DFT results

Compound; Symmetry; Case; Method; Remark; Result
gas-phase reaction SeH2 + H2O → SeH(OH) + H2; -; -; PBE0-D3(BJ); "not checked against measurements; the barrier from the reactants' complex may be much higher"; "enthalpy of activation, ΔH‡, at T = 298 K for a single step, with separated reactants as the zero of enthalpy 354.6 kJ/mol; entropy of the transition state relative to the separated reactants at 298 K and 1 bar, single step -128 J/(mol K)"
the reaction Al(N(CH3)2)Br2* → Al(N(CH3)2)Br* + Br* on Al-terminated γ-TiAl(110); -; -; rev-vdW-DF2; this method missed its lab check; "barrier height from the adsorbed reactant to the transition state 0.15 eV; E_TS − E(gas-phase reactant) -2.36 eV"
a-Si3N4 with an areal density of 4.3 per nm² for NH2 and 4.3 per nm² for NH; -; "reaction Mo(CO)6 → MoC6O6(NH2)* (in which the surface's Si-N bond parts, with what it took from the surface in brackets) at a full inhibitor layer of acetylacetone (enol) (bound by Hacac + NH2* → C5H7O2* + NH3; 3.4 per nm²), 1.16 nm² cell, gas at 10 Pa"; transition-state theory on rev-vdW-DF2//r2SCAN+rVV10; "not checked against measurements; from a constrained structure, not a true saddle; its edge-sharing tetrahedra may be unusually reactive; one patch of a glass that a learned potential made; the final products' energy is unknown; the slab has a lower form; with estimated vibrations"; "lg(r_net / s⁻¹) per site, competing pathways excluded, T = 150 °C -49.1; lg(r_net / s⁻¹) per site, competing pathways excluded, T = 250 °C -39.7; lg(r_net / s⁻¹) per site, competing pathways excluded, T = 350 °C -33.4"
the gas-phase dissociative electron attachment e⁻ + Ga(MeCp)Me2 → Ga(MeCp)Me⁻ (rearranged) + CH3; -; -; B2GP-PLYP-D3(BJ)//ωB97X-D3(BJ); not checked against measurements; 0 K thermochemical limit for the reaction 1.50 eV
low-density amorphous InGaZnO4 (5.53 g/cm³); -; "In atom (neighbours O at 2.10, 2.12, 2.13 and 2.15 Å; nearest metal Ga at 3.08 Å; 2.22 Å from the defect) at an O vacancy holding one H (charge 0; as H on metal; the missing O was bonded to 2 In and 1 Ga; nearest metals In at 1.9 Å, Ga at 2.0 Å, In at 2.2 Å, Zn at 3.9 Å and Zn at 3.9 Å)"; HSE06 on r2SCAN geometries; "a learned potential made the glass; this form is never the stable one in HSE06"; "s-channel spin population in the atom's projector augmented-wave sphere 0.066 electrons; α minus β p-electron population in the atom's PAW sphere 0.051 electrons; d-projected spin population within the atomic PAW sphere 0.012 electrons"
dissociative ionization of gaseous HfCl2Br2 into HfClBr2 + Cl⁺ + 2 e⁻ by electron impact; -; -; ωB97M-V//ωB97X-D3(BJ); not checked against measurements; 0 K thermochemical limit for the reaction 18.20 eV
elementary step MoO(NH)Cl3* → MoO(HCl)NCl2* on β-Mo2N(001) with Mo/N termination; -; -; r2SCAN+rVV10//rev-vdW-DF2; "the same calculation in rev-vdW-DF2 missed its lab check; no saddle was found on the path; the top lies below the separated reactants or products"; maximum energy along the proposed reaction path, relative to the adsorbed reactant 1.33 eV
amorphous indium gallium oxide (1:2 In:Ga) with one O replaced by N; -; at an O site originally bonded to Ga at 1.93 Å, Ga at 1.95 Å, Ga at 1.97 Å, In at 2.15 Å, Fermi level at the conduction band minimum, against ½N2 and ½O2; DD-PBE0; "a learned potential made the glass; not checked against measurements, and a related check on crystals missed; one site in one model; may include the glass's own relaxation; includes a lasting rearrangement of the glass"; defect formation energy E^f[X^q] for q = +1 5.97 eV
graphite(0001); -; one impact of a neutral 14 eV Ar atom, incident at 60° from the normal, on a line that passes 1.42 Å from C at the top and 1.17 Å from C at the top, slab at 0 K, at the moment of the greatest force on the projectile; r2SCAN molecular dynamics; one trajectory, not a mean; "force acting on the projectile 8.4 eV/Å; instantaneous distance of the projectile from the nearest carbon atom 2.20 Å; projectile depth below the topmost host atom (negative if above) -1.92 Å; kinetic energy carried by the projectile 10.15 eV"
bare RuAl(110) surface; -; "Br atom (bonded to Ti, and to Ru of the surface; one of 4 alike) of intact adsorbed TiBr4, coverage 1.00 per nm²"; PBEsol ΔSCF on r2SCAN+rVV10 geometries; "not checked against measurements; partly dissociated, with a bond stretched by over 18%; at best metastable, as a reacted form is lower"; BE(Br 3d5/2) + Φ(adsorbate-free surface) − BE(Br 3d5/2, Br bonded to Ti in TiBr4 gas) -2.28 eV
zinc-blende gallium(III) arsenide; F-43m; substitutional lithium impurity at the gallium site; DFT-r2SCAN; -; Q_Bader(Li), q = -2 0.84 e
dissociation of adsorbed SiN into adsorbed N and Si on Mo(110); -; -; RPBE//rev-vdW-DF2; -; barrier height from the adsorbed reactant to the transition state 0.27 eV